DFT results

Compound, Symmetry, Theory, Harmonic mean of the directional hole effective masses [mₑ]
CsPbSb, "P6₃mc, No. 186", AM05, 0.341